compound  space group  system  method  result
Co2FeSi  Fm-3m  (111) surface, ending in half a plane of Fe over Co  DFT-r2SCAN  change in distance of the outermost Fe atoms from the slab midplane on relaxation -0.14 Å
ZnMg<sub>3</sub>S<sub>4</sub>  P-43m  lithium dopant on a zinc site  r2SCAN with HSE06 band edges  no. of unpaired electrons for defect charge +1 0.00; no. of unpaired electrons for defect charge 0 1; no. of unpaired electrons for defect charge -1 0.00
Zr<sub>6</sub>CO  R32  (10-10) surface, Zr<sub>6</sub>CO-terminated, with Zr<sub>6</sub>CO beneath  DFT-r2SCAN  WF 3.09 eV
K3CeP2S8  P21/c  (100) surface, ending in P over 2 S  r2SCAN+rVV10  change in distance of the outermost P atoms from the slab midplane on relaxation -0.30 Å